Formula  System  Theory  Remark  Infrared intensity (per cell, field normal to the surface) [km/mol]
Si(100)-(2×1) with the dangling bond of each dimer atom saturated by H  band of the Si-H stretch of SiH bonded to three Si (2 modes per cell) at the reacting site after the step Si-H* + RuCp2 → Si-Ru(C5H5)* + CpH, 1.2 nm² cell  rev-vdW-DF2  not checked against measurements; the product may have lower forms  24
(101)-oriented alpha-cristobalite SiO2 with 4.9 Q3 Si-OH surface sites per nm²  band of the bend of OH bonded to Si (the higher in wavenumber of 2 such; one mode per cell) at the reacting site after the step O-HfCl3* + NH3 → O-HfCl2(NH2)* + HCl (earlier: HfCl4 binds at O-H and loses Cl as HCl), 1.6 nm² cell  GGA-PBEsol  not checked against measurements; the product may have lower forms  13